With r2SCAN, we obtain for Si_{Al} (12-fold site) in tetragonal CoAl4 (I4/mmm, No. 139) (substituted fraction x = 1/36) a DOS within ~0.4 eV of E_F of 0.416 states/eV per atom.
With PBEsol, we obtain for Ni substituting for Fe in monoclinic FeAsO4 (P21/c) (1 in 8) (remark: not the ground state) a substitution energy of 1.93 eV.
Calculations on monoclinic Sc5Fe (C2/m, No. 12) with HSE06 yield a DOS within ~0.2 eV of E_F of 0.715 states/eV per atom.
Calculations on the (110) surface of cubic MgAgSn (F-43m, No. 216) (13.7 Å thick film) with MS-B86bl yield an E_vac − E_F of 4.13 eV.
With r2SCAN+rVV10, we obtain for a neutral La vacancy in La2PdNi3As4 (P-4m2) (30-atom cell, from the pure elements) (remark: doubtful: it includes the strain energy of another functional's geometry) a defect formation enthalpy ΔH_f of 5.14 eV.
Calculations on V_{Ca}^{0} (next to 4 Au and 3 Ga) in orthorhombic Ca4AuGa3 (Pmm2, No. 25) (calculated in a cell of 32 atoms) with r2SCAN yield a mean outward NN displacement Δr around the defect of -0.504 Å and a max. displacement of host atoms of 2.143 Å.
With PET-OMAD-S (machine-learned potential), we obtain for triclinic CsPbSe3 (P-1, No. 2) a formation energy from the elements of -0.53 eV per atom.
Calculations on V_{Mo}^{0} (site 4 of 5) in monoclinic WMo5C3 (Cm, No. 8) (calculated in a cell of 36 atoms) with r2SCAN+SOC yield a DOS within ~0.4 eV of E_F of 0.476 states/eV per atom.
With vdW-DF3-opt1, we obtain for V_{Zn}^{0} in tetragonal ordered Cd0.5Zn0.5SnAs2 (I-4, No. 82) (40 atoms per supercell, pure elements as reference) (remark: doubtful) a defect formation enthalpy ΔH_f of 1.90 eV.
Calculations on a 2D sheet of orthorhombic ordered In0.5Ga0.5Se (Imm2, No. 44) (2L) with HSE06+D3 yield a calculated VBM–CBM gap of 2.04 eV.
With r2SCAN, we obtain for tetragonal LaRh2PtB (P4/mmm, No. 123) a DOS within ~0.4 eV of E_F of 0.230 states/eV per atom.
With DD-PBE0, we obtain for V_{Si}^{0} in tetragonal Hg2SiS4 (I-4, No. 82) (calculated in a cell of 35 atoms) a calculated widest band gap in the vicinity of the Fermi level of 1.956 eV and a calculated gap between the highest occupied and lowest unoccupied levels of 1.956 eV.